CH3C(C)CH3* dissociation to CH3C(C)CH2* + H* at the (10-15) surface of ruthenium
functional: harmonic transition-state theory on rev-vdW-DF2
remark: this method missed its lab check on barriers
log10 of the forward rate constant in s⁻¹ at 200 °C: 13.0
log10 of the forward rate constant in s⁻¹ at 300 °C: 12.9
log10 of the forward rate constant in s⁻¹ at 400 °C: 12.9
log10(k_rev/s⁻¹) at 300 °C, per site at unit coverages: 6.5

Al(CH2CHCH2)(C2H5)* → Al(CH2CHCH2)* + C2H5* on Al/Co-terminated CoAl(110)
functional: harmonic transition-state theory on optB88-vdW//rev-vdW-DF2
remark: the same calculation in rev-vdW-DF2 missed its lab check on barriers
log10 of the forward rate constant in s⁻¹ at 200 °C: 2.2
log10 of the forward rate constant in s⁻¹ at 300 °C: 3.9
log10 of the forward rate constant in s⁻¹ at 400 °C: 5.1
log10(k_rev/s⁻¹) at 300 °C, per site at unit coverages: 6.9

conversion of Al(CH3CH(CH2)CH3)2 and TaI5 into Al(CH3CH(CH2)CH3)2I and TaI4 (all adsorbed) on the aluminum-terminated (110) face of Al3Ta
functional: harmonic transition-state theory on RPBE//rev-vdW-DF2
remark: close to its periodic image, so may depend on the cell's size; a lower minimum lies just before the saddle
base-10 logarithm of the per-site forward rate constant in s⁻¹ at 200 °C and unit coverages: 9.8
base-10 logarithm of the per-site forward rate constant in s⁻¹ at 300 °C and unit coverages: 10.1
base-10 logarithm of the per-site forward rate constant in s⁻¹ at 400 °C and unit coverages: 10.4

Mo–F bond scission in MoF* to give Mo* and F* on Si-terminated hexagonal MoSi2(10-11)
functional: harmonic transition-state theory on RPBE//rev-vdW-DF2
remark: the saddle has no imaginary mode on a rigid slab; an earlier saddle may be higher
log10 of the forward rate constant in s⁻¹ at 200 °C: 0.9
log10 of the forward rate constant in s⁻¹ at 300 °C: 2.9
log10 of the forward rate constant in s⁻¹ at 400 °C: 4.3
log10(k_rev/s⁻¹) at 300 °C, per site at unit coverages: 9.5